Simulation summary

crystal & symmetry & system & method & remark & result \\
\hline
SiMe3Cl adsorbed on β-Si3N4(0001) with 6.0 Si-H and 6.0 NH per nm² & - & 0.67 intact molecules per nm² & RPBE-D3//r2SCAN+rVV10 & not checked against measurements & adsorption energy (negative if bound) -0.53 eV \\
C-doped InAlP$_{2}$ (P4̅m2), 6.25% C_P, 1.4×10²¹ cm⁻³ & - & long-range-ordered alloy, regularly spaced neutral dopants, constrained to the pristine r2SCAN cell, no SO coupling & TASK on r2SCAN geometries & the same calculation in HSE06 missed its lab check; the band edge that is followed isn't the host's outermost in this method & calculated energy gap change due to doping, between the band edges of host character -0.034 eV \\
beta-Ga2O3 & C2/m & Zr on Ga's site next to a vacancy of O, on the Ga site with 6 O neighbours at a mean 2.00 Å and the O site with 4 Ga neighbours at a mean 2.01 Å, net spin 1 μB at charge +2 and 0 μB at charge +1, in a metastable form at charge +2 and +1 & DFT-r2SCAN & one charge is never the lowest (negative U); the pair isn't bound at some charges & ΔQ (+2/+1) 3.45 amu^½ Å; ΔR$_{max}$ between charge states +2 and +1 0.31 angstrom \\
clean In$_{0.5}$Ga$_{0.5}$As(110) slab & - & etch step *GaBr2 + Br2(g) → *GaBr2-Br + Br (on 1 As), where Br is shared with In (Br2 splitting its Br-Br bond; once the site has reacted with 2 Br2), 1.46 nm² surface cell & RPBE//r2SCAN+rVV10 & not checked against measurements; the alloy is an ordered stand-in; the reference surface relaxed to a lower form & adsorption energy of the unreacted molecule (negative = exothermic) 0.23 eV; reaction energy from the separated reactants to the product -1.56 eV \\
HfZrO$_{4}$ & Pc & La$_{\mathrm{Hf}}$–Ga$_{\mathrm{Hf}}$ complex, polar orthorhombic phase, Hf and Zr in alternate (001) planes, charge -1, spin 1/2, about C1 symmetry, nucleus: Zr with 7 O at 2.05 to 2.32 Å, 2.15 Å from the atom with the most spin & DD-PBE0 on HSE06 geometries & this charge is never the stable one; the isotropic part lacks core polarization & b(⁹¹Zr) (axial hf coupling, A∥ = a + 2b) -3.87 MHz \\
silicon–silicon bond cleavage of SiH$_{2}$–SiH$_{2}$ in ring SiH$_{2}$(SiH$_{2}$)$_{5}$ by F⁻ in water, modelling amorphous silicon & - & 3 additional explicit H₂O, etchant at 1 mol L⁻¹, alternative pathway (associative) rather than the lowest found & r2SCAN-D4/SMD//B3LYP-D4 & this method missed its lab check; rough, as a constrained structure stands in for a saddle & free energy of activation ΔG$_{act}$ (25 °C, max. rise from reactants or any prior minimum) 96.4 kJ mol⁻¹ \\
amorphous Ga-Zn oxide (Ga:Zn = 1:1) & - & Ga atom (bonded to 4 O; 3.36 Å from the defect) at interstitial H (charge -1; as H on metal; nearest metals Zn at 1.6 Å, Zn at 1.8 Å, Ga at 3.1 Å, Ga at 3.2 Å and Zn at 3.3 Å) & LAK on r2SCAN geometries & such values missed their lab check; a learned potential made the glass; usually not the lowest form at this charge & ⁷¹Ga C_Q 16.2 MHz \\
3.6 Br atoms nm⁻² on initially bare CoSi$_{2}$(111) ending in a Si-Co-Si trilayer & - & 1.10 nm² surface cell & r2SCAN+rVV10 & from a provisional projection & mean Br–Co bond ICOHP for added Br coordinated by 1 Co and 1 Si atoms -1.05 eV; average Br–Co bond order (ICOBI) for added Br coordinated to 1 Co and 1 Si 0.20; Br–Si ICOHP averaged over added Br coordinated to 1 Co and 1 Si -4.62 eV; mean bromine–silicon bond order ICOBI for newly added bromine bonded to 1 cobalt and 1 silicon 0.65 \\
ScAl$_{7}$N$_{8}$ & Cm & Ba$_{\mathrm{Al}}$, alloy with ordered site occupancy, 2a crystallographic site with 4 adjacent nitrogen atoms, 1.91 Å away on average & r2SCAN with HSE06 band edges + a polaron self-interaction correction & such peaks were too low in GaN; this method missed its lab check on levels & vertical emission energy for radiative electron capture by the 0 state 2.97 eV \\
InAlP$_{2}$ & P$\bar{4}$m2 & Ti$_{\mathrm{Al}}$ & r2SCAN with HSE06 band edges & such peaks were too low in GaN; this method missed its lab check on levels & vertical emission energy for radiative electron capture by the +1 state 1.09 eV \\
wurtzite-type Zn$_{0.67}$Mg$_{0.33}$O with calcium substituted on 4.17% of the cation sites & - & 0 GPa, one Zn$_{30}$Mg$_{16}$Ca$_{2}$O$_{48}$ quasirandom supercell, lowest of the unconstrained ferroelectric switching paths found, 48 formula units & HSE06 on r2SCAN+rVV10 geometries & - & calculated electronic band gap (at the transition state) 3.42 eV \\
non-crystalline In-Ga oxide of metal composition In:Ga = 1:1 & - & O atom (bonded to 3 Ga; 3.22 Å from the defect) at an O vacancy (charge +2; the missing O was bonded to 2 In and 1 Ga; nearest metals In at 2.1 Å, In at 2.7 Å, Ga at 3.0 Å, Ga at 3.0 Å and Ga at 3.2 Å) & DFT-r2SCAN & such values missed their lab check; a learned potential made the glass; includes a lasting rearrangement of the glass & oxygen-17 quadrupolar coupling C_Q 6.23 MHz; asymmetry parameter η of the electric field gradient tensor 0.38 \\
gaseous NiMe(cod) & - & name: (1,5-cyclooctadiene)(methyl)nickel & ωB97M-V//ωB97X-D3(BJ) & not checked against measurements & adiabatic electron affinity including structural rearrangement of the anion 0.18 eV \\
Ti on Si's site near the interface of SiO2 on Si(001) (model 3) & - & 1.6 Å into the amorphous SiO2 from interface 2, at a site bonded to 4 O, Fermi level at the VBM of Si, against hcp Ti and Si & DFT-HSE06 & one site in one model; a hybrid's energy for a metal is a doubtful reference; not checked against measurements & defect formation energy in charge state 0 -0.78 eV \\
amorphous In-Ga-Zn-O (In:Ga:Zn = 2:3:1) & - & Ga atom (bonded to 4 O; 3.54 Å from the defect) at an O vacancy holding one H (charge -1; as H on metal; the missing O was bonded to 1 In and 2 Ga; nearest metals Ga at 1.7 Å, In at 1.8 Å, Ga at 2.1 Å, Ga at 3.0 Å and Ga at 3.5 Å) & DFT-r2SCAN & not checked against measurements; a learned potential made the glass; the structure isn't a minimum in HSE06; metals trap two of the electrons, and in HSE06 such forms are almost never as stable as charge +1; includes a lasting rearrangement of the glass; without the cell's charged background, about 0.2 eV higher per unit of positive charge; with the core hole its sign may differ & Ga 1s binding energy shift in the initial-state approximation, relative to the Ga mean in the pristine film 0.15 eV; change in the atom's initial-state Ga 1s binding energy on introducing the defect -0.18 eV \\
c-BN & - & S$_{\mathrm{N}}$–S$_{\mathrm{N}}$ complex, charge 0, atom: S with 4 B at 1.73 to 1.79 Å, part of the defect & PBEsol ΔSCF on r2SCAN geometries & such values missed their lab check, which had only other elements & ΔE$_{B}$(S 2p) relative to S_N (q = +1) -0.91 eV \\
CO adsorbed on Al-terminated NiAl(100) & - & - & detailed balance with unit sticking on optB88-vdW//rev-vdW-DF2 & the same calculation in rev-vdW-DF2 missed its lab check on binding energies & log10 of the thermal desorption rate constant k$_{des}$ in s⁻¹ at 200 °C -2.3; log10 of the thermal desorption rate constant k$_{des}$ in s⁻¹ at 300 °C 1.0; log10 of the thermal desorption rate constant k$_{des}$ in s⁻¹ at 400 °C 3.4 \\
m-ZrO$_{2}$ & - & Y$_{\mathrm{Zr}}$–C$_{\mathrm{O}}$ complex, lowest-energy structure taken separately for each charge & DFT-HSE06 & the supercell may bias an open shell's anisotropy; a charge isn't stable at this strain; not checked against measurements & CTL (+3/+2) referenced to the valence band edge, cell volume changed hydrostatically by +1.5% 3.196 eV \\
wurtzite GaN & P63mc & Fe on Ga's site next to interstitial Li, charge 0, spin 2, about Cs symmetry, nucleus: Fe with 4 N at 1.97 to 2.15 Å and 1 Li at 2.33 Å, part of the defect and with the most spin & PBEsol on HSE06 geometries & transition-metal guests' couplings missed their lab check; the orbital term is left out, and may be large & isotropic ⁵⁷Fe hyperfine coupling constant A$_{iso}$ -8.40 MHz; axial component T of the ⁵⁷Fe hyperfine tensor (A∥ = a$_{iso}$ + 2T) 5.08 MHz \\
wurtzite AlN & P63mc & Ti on Al's site next to Zr on Al's site, charge 0, spin 1, about Cs symmetry, nucleus: Al with 4 N at 1.83 to 1.90 Å, 3.23 Å from the atom with the most spin, mean of 2 alike & DFT-HSE06 & the ground state is unsure; the isotropic part lacks core polarization & a$_{iso}$(²⁷Al) 15.0 MHz; ²⁷Al dipolar hyperfine coupling b (A$_{∥}$ = a$_{iso}$ + 2b) 1.11 MHz \\
otherwise clean 2×1-reconstructed Si(001) surface & - & reaction CH3* → CH2* + H* (decomposition of an adsorbed fragment; the group's H moves to a surface Si atom that is bonded to its site, and its C atom bonds to a surface Si atom that is bonded to its site) at neighbouring atoms of two dimers in one row (Si-CH3 and Si-H), 2.36 nm² supercell & RPBE//r2SCAN+rVV10 & not checked against measurements; a state with two lone dangling bonds may have a lower, spin-polarized form & energy of reaction 0.41 eV \\
Si-terminated CoSi$_{2}$(111)/β-Si$_{3}$N$_{4}$(0001) coincidence interface with Sn on the Co site & - & areal solute density 1/0.49 nm⁻², commensurate 4:1 surface cells, θ = 0°, ε(Si$_{3}$N$_{4}$) = -1.2%, -1.2% & DFT-PBEsol & the same calculation in r2SCAN missed its lab check; an idealized interface, with no sites tried inside the Si3N4; depends on the coverage, as the cell is narrow; the fracture surfaces are metastable & Δ(2γ_int) per solute atom in the Rice-Wang model, solute on the CoSi$_{2}$ fracture surface (negative = embrittling) -1.18 eV \\
4H-SiC & P6$_{3}$mc & F$_{\mathrm{i}}$–v$_{\mathrm{Si}}$ complex, hexagonal Si site, spin moment 0 μB in charge state +1 and 1 μB in charge state 0 & DFT-r2SCAN & the same atoms are lower as another defect; the spin is unsure & ΔQ (+1/0) 0.69 amu^½ Å; ΔR$_{max}$ between charge states +1 and 0 0.11 angstrom \\
gaseous Nb(C2H5)(CH3)2Cl2 & - & - & ωB97X-D3(BJ) & - & μ 0.48 D \\